According to r2SCAN, Ba2NdSbO6 in R-3 has a static permittivity that screens a point charge of 22.1. At the r2SCAN+rVV10 level, NaBiS$_2$ (sodium bismuth disulfide) in #227 shows a static permittivity that screens a point charge of 49.0. At the r2SCAN+rVV10 level, LaCuTeSe in P3m1 shows a static permittivity that screens a point charge of 15.0. At the r2SCAN+rVV10 level, CdAl$_2$GeAs$_4$ in #121 shows a static permittivity that screens a point charge of 12.3. According to r2SCAN, Si$_2$C (disilicon carbide) in #138 has a static permittivity that screens a point charge of 10.8. At the r2SCAN+rVV10 level, Na2AuAs in Cmcm shows a static permittivity that screens a point charge of 18.8. According to r2SCAN+rVV10, LiCaYMgS$_4$ in #10 has a static permittivity that screens a point charge of 14.7. According to r2SCAN+rVV10, Pb$_3$Se$_2$S in #62 has a static permittivity that screens a point charge of 216.9. At the r2SCAN level, Be3ZnGa4As4Te4 in P2221 shows a static permittivity that screens a point charge of 11.3. At the r2SCAN+rVV10 level, ordered GeSe$_{0.5}$S$_{0.5}$ in #160 shows a static permittivity that screens a point charge of 51.9. At the r2SCAN level, SnGe2O4 in Pbam shows a static permittivity that screens a point charge of 15.6. According to r2SCAN+rVV10, HgZn6BeTe8 in P-42m has a static permittivity that screens a point charge of 11.1. According to r2SCAN+rVV10, Ca4MgTeSe4 in I4/m has a static permittivity that screens a point charge of 14.6. At the r2SCAN+rVV10 level, LiBiS2 in R-3m shows a static permittivity that screens a point charge of 91.7. According to r2SCAN, HgZn$_2$BeTe$_4$ in #111 has a static permittivity that screens a point charge of 12.2. At the r2SCAN level, ordered ZnGa$_2$GeAs$_{0.8}$P$_{3.2}$ in #82 shows a static permittivity that screens a point charge of 12.2. According to r2SCAN+rVV10, ZnAlSbTe in #31 has a static permittivity that screens a point charge of 11.1.